First-principles data

formula  case  theory  remark  result
Zn on Si's site near the interface of amorphous SiO2 on amorphous InGaZnO4 (model 2)  1.6 Å into the amorphous SiO2 from interface 2, at a site bonded to 4 O  r2SCAN meta-GGA  one site in one model; a metastable level in HSE06; includes a wider rearrangement of the stack; not converged with the cell's size; the same calculation in HSE06 missed its lab check  transition level above valence band of amorphous InGaZnO4 (0/-1) 0.67 eV; transition level above valence band of amorphous InGaZnO4 (-1/-2) 0.04 eV
N_O point defect close to the interface of amorphous Al2O3 on amorphous InGaZnO4  0.4 Å into the amorphous Al2O3 from interface 2, at a site bonded to 2 Al + 2 In  HSE06 hybrid DFT  one site in one model; includes a wider rearrangement of the stack; this method missed its lab check  transition level above valence band of amorphous InGaZnO4 (+2/-1) 1.98 eV; transition level below conduction band of amorphous InGaZnO4 (+2/-1) 0.64 eV; transition level above valence band of amorphous Al2O3 (+2/-1) 1.84 eV; transition level below conduction band of amorphous Al2O3 (+2/-1) 3.60 eV